Calculated properties

MoIr, film, in (110) orientation,, about 10 Å thick ({100} on the underlying cubic axes) by PBEsol → unit-cell edge length a 3.873 Å, unit cell dimension b 3.878 Å, average nearest-neighbour interatomic distance 2.663 Å, height difference Δz between the highest and lowest atoms 7.553 Å
Pd₅Te(100) slab [Cmmm, no. 65], 8.1 Å film by r²SCAN+SOC → D(E) averaged from about 0.2 eV below to about 0.2 eV above E_F 0.823 states/eV per atom
NbCo [Pnma], (010) surface, 5.9 Å film by r²SCAN → electron work function 4.5 eV
Sr₂PdAg(010) slab [P2₁/m, no. 11], 9.2 Å film by HSE06 → electron work function 2.6 eV
Bi₂STeI₂, bromine dopant on an iodine site (site 2 of 2) in a sheet, 1 in 12 by r²SCAN → substitution energy -0.3 eV
LiScTl₂F₆ [Fm3̄m, no. 225], neutral thallium self-interstitial, 40-atom cell by HSE06 → calculated widest gap in the density of states around E_F 3.667 eV, calculated E_LUMO − E_HOMO 0.000 eV
MgTi₂Pd₉ [P4/mmm, no. 123], neutral palladium-on-magnesium antisite defect, 48-atom cell, from the pure elements by r²SCAN (remark: doubtful) → formation energy E_f 2.0 eV
MgCd₂Te₃(110) slab [Cmc2₁, no. 36], 9.0 Å film by GAM → CBM depth below vacuum 3.5 eV